DFT results

Within GGA-PBEsol, Mg₅O₆Zn (space group P6̄m2) is found to have a lowest zone-center optical phonon frequency (negative if imaginary) of 117.5 1/cm, an average κ_L at 300 K of 28.30 W/(m K), a lattice thermal conductivity κ_⊥ (normal to c) at 300 K of 27.27 W/(m K), a c-axis lattice thermal conductivity at 300 K of 30.35 W/(m K) and a mean phonon thermal conductivity κ_ph at 300 K, excluding phonon-isotope scattering of 29.46 W/(m K).
C11b AlCr₂ (space group I4/mmm) (+1.6% (110) biaxial strain, out-of-plane dimension fixed) was studied in GGA-PBEsol, where its lowest zone-center optical phonon frequency (negative if imaginary) equals 201.6 1/cm.
Bi2O2ClI (space group P4mm) was studied in GGA-PBEsol, where its lowest zone-center optical phonon frequency (negative if imaginary) equals 57.40 1/cm, its one-third of the trace of the high-frequency dielectric tensor equals 7.053, its average κ_L at 300 K equals 2.425 W/(m K), its lattice thermal conductivity κ_⊥ (normal to c) at 300 K equals 3.465 W/(m K), its c-axis lattice thermal conductivity at 300 K equals 0.345 W/(m K) and its mean phonon thermal conductivity κ_ph at 300 K, excluding phonon-isotope scattering equals 2.429 W/(m K).
WNbSi4 (space group P4/nmm) was studied in GGA-PBEsol, where its lowest zone-center optical phonon frequency (negative if imaginary) equals 100.3 1/cm, its ρ_ph(300 K) in the ab plane equals 12.28 μΩ-cm, its ρ_ph(300 K) along c equals 63.13 μΩ-cm, its electron-phonon coupling constant λ equals 0.192 and its electronic MFP λ_e (T = 300 K) equals 14.35 nm.
AlGaIn₂S₄ (space group Cm) was studied in GGA-PBEsol, where its lowest zone-center optical phonon frequency (negative if imaginary) equals 14.03 1/cm, its one-third of the trace of the high-frequency dielectric tensor equals 9.538 and its direction-averaged n(0) equals 3.088.
AlAs₃Ga₄N₂ (space group C2) (pressure: 16 GPa) was studied in HSE, where its lowest zone-center optical phonon frequency (negative if imaginary) equals 106.2 1/cm.
Within PET-OMat-S (machine-learned potential), AgCa₂ (space group I4/mcm) is found to have a lowest zone-center optical phonon frequency (negative if imaginary) of 14.24 1/cm.
PbRuTeO6 (space group P312) (-1% biaxial strain in the (0001) plane) was studied in HSE, where its lowest zone-center optical phonon frequency (negative if imaginary) equals 69.71 1/cm.
orthorhombic platinum monosilicide (space group Pnma) (+3% (100) biaxial strain, out-of-plane dimension fixed) was studied in GGA-PBEsol, where its lowest zone-center optical phonon frequency (negative if imaginary) equals -30.30 1/cm.
Within GGA-PBEsol, ScAgO2 (space group P63/mmc) (at 8 GPa) is found to have a lowest zone-center optical phonon frequency (negative if imaginary) of 12.35 1/cm.
C₂Ge₂Mn₃Mo (space group P3m1) was studied in SevenNet-l3i5 (machine-learned potential), where its lowest zone-center optical phonon frequency (negative if imaginary) equals 60.53 1/cm.
AlIn₃P₂Sb₂ (space group Cmm2) was studied in GGA-PBEsol, where its lowest zone-center optical phonon frequency (negative if imaginary) equals 44.55 1/cm, its average κ_L at 300 K equals 10.82 W/(m K) and its mean phonon thermal conductivity κ_ph at 300 K, excluding phonon-isotope scattering equals 10.89 W/(m K).
Within optB86b-vdW, NbPt (space group Pmma) is found to have a lowest zone-center optical phonon frequency (negative if imaginary) of 87.65 1/cm.
Rh₆ScZr (space group P4/mmm) was studied in GGA-PBEsol, where its lowest zone-center optical phonon frequency (negative if imaginary) equals 111.0 1/cm, its ρ_ph(300 K) in the ab plane equals 15.85 μΩ-cm, its ρ_ph(300 K) along c equals 15.91 μΩ-cm, its electron-phonon coupling constant λ equals 0.435 and its electronic MFP λ_e (T = 300 K) equals 5.649 nm.
BaMgMoO₆Sr (space group F4̄3m) was studied in AM05, where its lowest zone-center optical phonon frequency (negative if imaginary) equals -56.72 1/cm, its one-third of the trace of the high-frequency dielectric tensor equals 4.862, its direction-averaged n(0) equals 2.205 and its birefringence (n_e − n_o) equals 0.000.
As₂In₄NP (space group R3m) was studied in PET-OMAD-S (machine-learned potential), where its lowest zone-center optical phonon frequency (negative if imaginary) equals 32.09 1/cm.